First-principles data

* Mg5Rh6Te(010) surface (Cmmm), 19.7 Å slab: BEEF-vdW (remark: doubtful: it includes the strain energy of another functional's geometry) E_surf 1.6 J/m2